Calculated properties

CdHgSTe (P3m1) (-1% biaxial strain in the (0001) plane) was studied in Stillinger-Weber (force field), where its lowest q = 0 optical phonon frequency ν_opt (minus sign if imaginary) equals 55.84 1/cm.

RuCu2Al (Fm-3m) was studied in MACE-MPA-0 (machine-learned potential), where its lowest q = 0 optical phonon frequency ν_opt (minus sign if imaginary) equals 169.1 1/cm.

YNbO4 (Cmmm) was studied in LAK, where its lowest q = 0 optical phonon frequency ν_opt (minus sign if imaginary) equals -248.9 1/cm.

InGa3As2Sb2 (P3m1) (+2.4% biaxial strain in the (0001) plane, other dimensions held) was studied in PBE, where its lowest q = 0 optical phonon frequency ν_opt (minus sign if imaginary) equals 32.33 1/cm.

BaCaTi2O6 (Pmm2) was studied in PBEsol, where its lowest q = 0 optical phonon frequency ν_opt (minus sign if imaginary) equals -61.78 1/cm, its mean clamped-ion dielectric constant equals 5.985 and its direction-averaged n(0) equals 2.446.

Within PET-MAD-S 1.6 (machine-learned potential), ZrSiC2 (P3m1) is found to have a lowest q = 0 optical phonon frequency ν_opt (minus sign if imaginary) of 78.60 1/cm.

Within PBE, Li2ZrTeO6 (R3) is found to have a lowest q = 0 optical phonon frequency ν_opt (minus sign if imaginary) of 162.2 1/cm, a mean clamped-ion dielectric constant of 4.362, a direction-averaged n(0) of 2.088 and an optical birefringence (extraordinary minus ordinary) of 0.054.

BaCd2Sb2 (P-3m1) was studied in vdW-DF, where its lowest q = 0 optical phonon frequency ν_opt (minus sign if imaginary) equals 41.17 1/cm.

A two-dimensional structure of In2TeSe (+2% biaxial strain in its plane) was studied in PBE+D3(BJ), where its lowest q = 0 optical phonon frequency ν_opt (minus sign if imaginary) equals 26.89 1/cm.

TlGaP2 (R3m) (on the lattice of TlInP2) was studied in PBE+D4, where its lowest q = 0 optical phonon frequency ν_opt (minus sign if imaginary) equals 64.50 1/cm.

AlGa2N3 (Imm2) (+0.5% biaxial strain in the (001) plane) was studied in PET-OMat-S (machine-learned potential), where its lowest q = 0 optical phonon frequency ν_opt (minus sign if imaginary) equals 174.4 1/cm.

Within PET-OMAD-S (machine-learned potential), AsGa2AlSb4 (P-4m2) is found to have a lowest q = 0 optical phonon frequency ν_opt (minus sign if imaginary) of 20.53 1/cm.

Au2TaNbS6 (Pmc2_1) was studied in MACE-MPA-0 (machine-learned potential) (remark: doubtful: it relaxed to a cell whose proportions differ from the given one's by over 8%), where its lowest q = 0 optical phonon frequency ν_opt (minus sign if imaginary) equals -25.24 1/cm.

Within PBE, ScYN2 (P4/mmm) is found to have a lowest q = 0 optical phonon frequency ν_opt (minus sign if imaginary) of -145.2 1/cm.

CaHgSnSe3 (P-6) was studied in PBE, where its lowest q = 0 optical phonon frequency ν_opt (minus sign if imaginary) equals 25.31 1/cm.

Within PET-OMat-S (machine-learned potential), Hg2ZnTe3 (C2) (+2% biaxial strain in the (100) plane) is found to have a lowest q = 0 optical phonon frequency ν_opt (minus sign if imaginary) of 19.58 1/cm.

Within Stillinger-Weber (force field), a sheet of WTe2 (+1.6% uniaxial strain in its plane, at right angles to a shortest lattice vector) is found to have a lowest q = 0 optical phonon frequency ν_opt (minus sign if imaginary) of 111.1 1/cm.

TiWAl6 (C2/m) was studied in PET-OMat-S (machine-learned potential), where its lowest q = 0 optical phonon frequency ν_opt (minus sign if imaginary) equals 147.9 1/cm.

Ga3AlSb2As2 (P-4m2) was studied in PBEsol, where its lowest q = 0 optical phonon frequency ν_opt (minus sign if imaginary) equals 48.40 1/cm.

CSi3 (P3m1) was studied in LDA, where its lowest q = 0 optical phonon frequency ν_opt (minus sign if imaginary) equals 135.5 1/cm.

Ca6MgTl (R-3m) was studied in SevenNet-l3i5 (machine-learned potential), where its lowest q = 0 optical phonon frequency ν_opt (minus sign if imaginary) equals 23.81 1/cm.

Within PBEsol, Mn2PtNi (P4/mmm) (remark: not the ground state) is found to have a lowest q = 0 optical phonon frequency ν_opt (minus sign if imaginary) of 137.8 1/cm.

Within PBE, LaB2 (P6/mmm) (-1.5% biaxial strain in the (11-20) plane) is found to have a lowest q = 0 optical phonon frequency ν_opt (minus sign if imaginary) of 290.2 1/cm.

GeSnN2 (R-3m) was studied in optB88-vdW, where its lowest q = 0 optical phonon frequency ν_opt (minus sign if imaginary) equals -160.5 1/cm.